Calculations on monoclinic Ni2PdSe6 (space group C2/m, no. 12) with r2SCAN+rVV10 yield a maximum ρλ over the transport axes of 19.5 ×10⁻¹⁶ Ω m².
Calculations on orthorhombic RbBaGaTe3 (space group Cmcm, no. 63) with r2SCAN+rVV10 yield a principal component of the electric field gradient at the rubidium site of -1.19 ×10²¹ V/m², an electric field gradient asymmetry η at the rubidium nucleus of 0.86, a Rb quadrupolar coupling constant CQ (absolute value) of 3.83 MHz, a highest Rb NQR frequency of 2.14 MHz, a principal component of the electric field gradient at the barium site of -5.28 ×10²¹ V/m² and an electric field gradient asymmetry η at the barium nucleus of 0.66.
Calculations on CuNiIO6 (space group P42nm) with r2SCAN yield a distance between the nearest iodine and oxygen atoms of 1.90 Å, a distance between the nearest copper and oxygen atoms of 1.98 Å and a distance between the nearest nickel and oxygen atoms of 1.98 Å.
Calculations on MgSb2Se4 (space group C2/m) with r2SCAN+rVV10 yield an electron DOS mass mde of 0.20 m₀, a Nc at 300 K of 2.2e+18 cm⁻³, an energy separation to the next conduction band of 0.68 eV, a mh* of 0.56 m₀, a valence-band density-of-states effective mass of 2.0 m₀ and an effective valence band density of states (300 K) of 7.2e+19 cm⁻³.
Calculations on orthorhombic C4H7AgN2O3 (space group C222_1, no. 20) with r2SCAN+rVV10 yield a shear modulus of 12.6 GPa, a modulus of elasticity in tension of 33.4 GPa, a Poisson's ratio of 0.33, a density ρ of 2.63 g/cc, an incompressibility K of 28.2 GPa and a universal anisotropy factor AU of 2.6.
Calculations on monoclinic K2PrBiS4 (space group P2/m, no. 10) with r2SCAN+rVV10 yield a heat of formation of -1.54 eV atom⁻¹.
With r2SCAN+rVV10, we obtain for rhombohedral Au2BiSb (space group R-3m, no. 166) a R(450 nm) of 84 %, a R(550 nm) of 80 %, a R(633 nm) of 76 % and a R(650 nm) of 77 %.
Calculations on Hf2TiP2 (space group P4/mbm) with r2SCAN yield a theoretical Eg of 0.00 eV.
Calculations on monoclinic Zn3Al7 (space group C2/m, no. 12) with r2SCAN yield a perceptual lightness L* of 94, a CIE 1976 a* coordinate of -2, a yellowness (b*) of -2 and a C* of 3.
Calculations on TiCu6Al6 (space group Immm) with r2SCAN yield a mean net atomic charge of Ti from Bader analysis of 1.17 e, a mean net atomic charge of Cu from Bader analysis of -1.25 e and a mean net atomic charge of Al from Bader analysis of 1.06 e.
Calculations on tetragonal SrLa2YCo (space group P4/mmm, no. 123) with r2SCAN yield an ε′(633 nm) of 1.3 and a dielectric loss factor ε″ at 633 nm wavelength of 16.
With r2SCAN shifted to the HSE06 gap, we obtain for hexagonal thallium(I) orthoborate (space group P6_3/m, no. 176) an ordinary-ray index of refraction at a wavelength of 589 nm of 2.59 and a RI at 589 nm (along c) of 2.47.